Computed values

We ran r²SCAN on VCrMn (P4mm, #99) and found that its resistivity times mean free path along worst axis is 29.1 ×10⁻¹⁶ Ω m² and its spin polarisation of current is 39 %. When TmNiAl4 (Cmcm, #63) is calculated with r²SCAN, the field gradient Vzz (Ni) is -2.00 ×10²¹ V/m², the field gradient's asymmetry (Ni) is 0.92, the quadrupole coupling size (Ni) is 7.84 MHz and the highest NQR line (Ni) is 4.44 MHz. We ran r2SCAN+U on Rb4LiNp3O12 (I4/mmm, #139) and found that its field gradient Vzz (Rb) is 1.42 ×10²¹ V/m², its field gradient's asymmetry (Rb) is 0.01, its quadrupole coupling size (Rb) is 4.58 MHz, its highest NQR line (Rb) is 2.29 MHz, its field gradient Vzz (Li) is 0.014 ×10²¹ V/m² and its field gradient's asymmetry (Li) is 0.00. We ran r²SCAN on W2Ni3Pt4 (C2/m, #12) and found that its volume is 13.7 Å³/atom.